First-principles data

[r2SCAN+SOC] L10 CoNi in P4/mmm: total magnetic moment per atom = 1.3 μ_B/atom [observed: Co0.5Ni0.5 (alloy, Fm-3m): saturation moment per atom 1.14 μB]
[SCAN] C in Fd-3m, (1 1 1) surface plane, 8.2 Å thick hydrogen-passivated film: EA = 0.5 eV
[LDA] K2MnH6 in Fm-3m: maximum spin magnetic moment on a single atom = 2.999 μ_B
[r2SCAN] Fe4Pt3Ni in P4/mmm: lowest zone-center optical phonon frequency (negative if imaginary) = 51.60 cm^-1
[rev-vdW-DF2] YNiAl3 in Pnma, (0 1 0) surface plane, slab thickness = 6.0 Å: work function Φ = 4.2 eV
[PBEsol] ZrSHBr, v_Zr (q = 0) in a sheet, supercell size: 48 atoms (remark: doubtful): ionization potential (IP) = 5.1 eV
[MACE-MPA-0 (machine-learned potential)] A15 V3Pd, Na_V, 1 out of 24: ΔE_sub = 3.1 eV
[BLYP] Ba2MgAsSb in Cmc21, (100) surface, 9.5 Å film: calculated minimum direct band gap = 0.846 eV
[HSE06] TiPt5 in Cmmm, (100) surface, 7.7 Å film: work function Φ = 5.1 eV
[MACE-MPA-0 (machine-learned potential)] LaVNiP2 in I-4m2, neutral P vacancy, 25-atom cell, from the pure elements: E_form = 3.0 eV
[PET-OMAD-S (machine-learned potential)] LaC8 in P6/mmm: heat of formation = 0.0 eV atom⁻¹
[HSE06] α-quartz SiO2, Ir_Si, 1 out of 9: calculated largest spacing between adjacent energy levels near the Fermi level = 2.369 eV, calculated energy of the lowest unoccupied state relative to the highest occupied state = 2.369 eV, net spin magnetisation per cell = 1 μ_B, maximum spin magnetic moment on a single atom = 0.469 μ_B [observed: undoped SiO2 (quartz, P3121): band gap 9.0 eV (approximate)]
[LDA] Zr6RhSn in Pm-3: DOS within ~0.4 eV of E_F = 1.155 states/eV per atom
[r2SCAN] Ta3Al in Cmcm: heat of formation = -0.2 eV atom⁻¹ [observed: Ta3Al (phase not stated): formation enthalpy -37.2 kJ/mol (298 K, Knudsen effusion mass spectrometry)]
[r2SCAN+D3(BJ)-ATM] Sn4GeS4Se6 in Cm: volume per atom = 25 Å³/atom
[HSE12s] K4Sc2In2PO7 in P1, intermediate pair (remark: doubtful: it includes the strain energy of another functional's geometry): pair interaction energy E_int (negative values indicate attraction) = -2.729 eV